First-principles data

| Compound | System | Theory | Remark | Result |
|---|---|---|---|---|
| bare copper(111) | full inhibitor layer of iodoethane (bound by EtI → C2H5* + I*), 1.48 nm² cell, 2.7 molecules per nm² | r2SCAN+rVV10 | - | average carbon–copper distance for the bonds that attach the adsorbate to the surface 2.26 angstrom; mean Bader charge of the largest adsorbed fragment of a molecule -0.33 e; dipole moment change per cell with respect to the uninhibited surface (positive end outward = positive) 0.63 e Å |
| nonpolar orthorhombic Pbcn polymorph of HfO₂ | clamped to the polar phase's (001) plane at +2% biaxial strain, in its own lowest orientation | r2SCAN meta-GGA | not checked against measurements | shortest axis of the pseudocubic unit cell 5.130 angstrom; intermediate pseudocubic lattice parameter 5.352 angstrom; length of the longest pseudocubic cell edge 5.544 angstrom |
| amorphous InGaZnO₄ generated with a cooling rate of 3 K/ps | In atom (neighbours O at 2.05, 2.14, 2.15, 2.15 and 2.31 Å; nearest metal Zn at 2.97 Å; 2.11 Å from the defect) with the most spin in its sphere at an O vacancy holding one H (charge 0; as H on metal; the missing O was bonded to 3 In; nearest metals In at 2.1 Å, In at 2.1 Å, In at 2.2 Å, Zn at 2.9 Å and Ga at 3.5 Å) | HSE06 on r2SCAN geometries | not checked against measurements; a learned potential made the glass; it may ionize in a larger cell; this method's Ga and In couplings were 30 to 70% too small in two measured radicals; the isotropic part lacks core polarization; this form is never the stable one in HSE06 | A_iso(¹¹⁵In) 1239 MHz; smallest-magnitude principal value of the ¹¹⁵In hyperfine tensor 1190 MHz; A_mid(¹¹⁵In) (hyperfine principal value of intermediate magnitude) 1192 MHz; largest-magnitude principal value of the ¹¹⁵In hyperfine tensor 1334 MHz |
| aqueous conversion of [Sr(C3H2O4)(H2O)6] (square antiprismatic, singlet, ligand bound by 2 carboxyl O) to [Sr(C3H2O4)(H2O)7] (square antiprismatic, singlet, ligand bound by 1 carboxyl O) | balanced by liquid water; ligand, in any protonation state: malonate | ωB97M-V/SMD//B3LYP-D4 with no outer waters | not checked against measurements | change in standard Gibbs free energy at 25 °C 4.5 kJ mol⁻¹ |